Simulation summary

With HSE06, we obtain for Fe_Al in YAl3N4 [Cm, monoclinic] (alloy with ordered site occupancy, 2a crystallographic site with 4 adjacent nitrogen atoms, 1.96 Å away on average) (remark: this method missed its lab check on levels) an emission width at 300 K (hole capture at charge -1) of 0.55 eV.

Calculations on freestanding 1T-HfSe2 monolayer with one Hf vacancy with r2SCAN+rVV10+SOC (remark: the same atoms are lower as another defect; such values missed their lab check) yield a transition level above valence band (+2/0) of -0.64 eV, a transition level below conduction band (+2/0) of 1.42 eV and a transition level relative to the vacuum level (+2/0) of -6.35 eV.

With optB88-vdW//rev-vdW-DF2, we obtain for CCHCH2CHCCH2CH2CO(ads) → CCHCH2CHCCHCH2CO(ads) + H(ads) on the Ir(111) surface (remark: not checked against measurements) a reaction energy (each species adsorbed separately) of 0.01 eV.

Calculations on the Ag + Re system (two neutral atoms in free space) (in the lowest electronic state located) with scalar-relativistic r2SCAN yield a highest occupied orbital energy (0.4 Å apart) of -4.95 eV, a highest occupied orbital energy (0.45 Å apart) of -4.22 eV, a highest occupied orbital energy (0.5 Å apart) of -3.96 eV, a highest occupied orbital energy (0.6 Å apart) of -4.52 eV, a highest occupied orbital energy (0.7 Å apart) of -4.73 eV and a highest occupied orbital energy (0.8 Å apart) of -4.35 eV.

Calculations on the aqueous conversion of [Fe(C2HO4)(H2O)5]²⁺ (octahedral, sextet, ligand bound by 1 carboxyl O, protonated at carboxyl O) to [Fe(C2HO4)(H2O)4]²⁺ (octahedral, sextet, ligand bound by 2 carboxyl O, protonated at carboxyl O) (balanced by liquid water; ligand, in any protonation state: oxalate) with LC-ωPBE-D3(BJ)/SMD//B3LYP-D4 with no outer waters (remark: not checked against measurements) yield a standard Gibbs energy change at 25 °C of -9.9 kJ/mol.

With r2SCAN+rVV10, we obtain for Zr(NEtMe)4 adsorbed on Si(111), with one CH3 on each top Si atom (non-dissociative adsorption, θ = 0.65 nm⁻²) a net Bader charge on the adsorbate of 0.00 e and a vacuum level shift on adsorption of 0.00 eV.

With r2SCAN, we obtain for interstitial C at the (211) twin boundary in θ-CuAl2 (areal solute density 1/0.74 nm⁻²) (remark: not checked against measurements) a segregation energy from an interstitial site in bulk CuAl2 (negative if bound) (most stable site) of -0.20 eV.

With HSE06, we obtain for a Si dangling bond (backed by two Si and one Ge) with N in place of the Si near the interface of HfO2/SiO2 on Si0.75Ge0.25(001) strained to Si (interface 1 (upper (001) face of Si0.75Ge0.25 under SiO2), 0.5 Å into Si0.75Ge0.25) (remark: one site in one model) a net spin moment (charge state 0) of 0.00 μB, a length of the N atom's shortest bond, to Si (charge state 0) of 1.808 Å and an intrinsic atomic orbital (IAO) charge of the N atom (charge state 0) of -0.94 e.

With ωB97M-V//ωB97X-D3(BJ), we obtain for gaseous TiF4(PH3) (name: tetrafluoro(phosphine)titanium) a P 3p share of the orbital emptied by vertical ionization of 60 %, a F 2p share of the orbital emptied by vertical ionization of 17 %, a P 3s share of the orbital emptied by vertical ionization of 10 %, a H 1s share of the orbital emptied by vertical ionization of 7 % and a root-mean-square radius of the orbital emptied by vertical ionization of 1.7 Å.

Calculations on rutile TiO2 with 4 Ti replaced by Al and 2 oxygen vacancies in a supercell of 16 formula units (most stable configuration found, fully relaxed, C2/m symmetry, ideal rutile axes, a ≤ b) with PBEsol on r2SCAN+rVV10 geometries (remark: not checked against measurements) yield a mean Born effective charge of Ti along a of 4.68 e, a mean Born effective charge of Ti along b of 4.57 e, a mean Born effective charge of Ti along c of 6.37 e, a mean Born effective charge of Al along a of 3.79 e, a mean Born effective charge of Al along b of 3.87 e and a mean Born effective charge of Al along c of 3.43 e.

Calculations on MoO(C2H5)Cl3(ads) → MoO(C2H4)Cl3(ads) + H(ads) on the Mo(110) surface with rev-vdW-DF2 (remark: this method missed its lab check; only an estimate, as no saddle converged) yield an activation barrier from the adsorbed reactant of 0.02 eV.

Calculations on the gas-phase dissociation AsMe2(iPr) → AsMe(iPr) + CH3 with B2GP-PLYP-D3(BJ)//ωB97X-D3(BJ) (remark: not checked against measurements) yield a bond dissociation energy at 0 K of 2.71 eV.

Calculations on monolayer MoS2 on a polar monolayer of CuInP2Se6 (2×2 on 1×1 cells, the polar layer strained to fit, the polar layer's dipole towards MoS2, which lies on its side with the Cu) with r2SCAN+rVV10 (remark: not checked against measurements) yield a valence band maximum relative to the vacuum above (at Γ in the supercell's folded zone) of -5.638 eV, a share of the valence band maximum on layer 1 from the bottom of 100 %, a share of the valence band maximum on layer 2 from the bottom of 0.00 %, a conduction band minimum relative to the vacuum above (at K in the supercell's folded zone) of -4.384 eV, a share of the conduction band minimum on layer 1 from the bottom of 0.00 % and a share of the conduction band minimum on layer 2 from the bottom of 100 %.

With r2SCAN, we obtain for an O atom (bonded to 4 In; 2.80 Å from the defect) at interstitial H (charge -1; as H on metal; nearest metals Zn at 1.8 Å, In at 1.9 Å, Zn at 2.0 Å, Zn at 3.0 Å and In at 3.1 Å) in amorphous ternary oxide containing indium and zinc in a mole ratio of 1 to 1 (remark: such values missed their lab check; a learned potential made the glass; it may ionize in a larger cell; usually not the lowest form at this charge) a quadrupole coupling C_Q of ¹⁷O of -2.11 MHz and a field-gradient asymmetry η of 0.56.

Calculations on the aqueous Si(OH)3-CH2SiH3 + HF2⁻ reaction (Si-C bond broken, SiC or SiCO cluster model) (1 further explicit water, etchant at 1 mol/L, associative path) with PBE0-D3(BJ)/SMD//B3LYP-D4 (remark: this method missed its lab check; B3LYP-D4 and ωB97M-V disagree, so the saddle may be misplaced; with so few waters the separated reactants lie too high, so the etchant seems too reactive) yield a Gibbs energy barrier at 25 °C (largest rise from the reactants or any minimum reached first) of 137.8 kJ/mol and a log10 of the Eyring rate per bond in s⁻¹ (25 °C, 1 mol/L of etchant) of -11.3.

Calculations on NbF5 + (CH3)3CNH2 → Nb((CH3)3CNH)F4 + HF (protonolysis, gas phase) with transition-state theory with Eckart tunneling on r2SCAN-D4//ωB97X-D3(BJ) (remark: the same calculation in ωB97M-V missed its lab check on rates; the pair may be trapped as a complex) yield a log10 of the rate constant in cm³ molecule⁻¹ s⁻¹ (100 °C, high-pressure limit) of -20.2, a log10 of the rate constant in cm³ molecule⁻¹ s⁻¹ (200 °C, high-pressure limit) of -18.9, a log10 of the rate constant in cm³ molecule⁻¹ s⁻¹ (300 °C, high-pressure limit) of -18.1 and a log10 of the rate constant in cm³ molecule⁻¹ s⁻¹ (400 °C, high-pressure limit) of -17.4.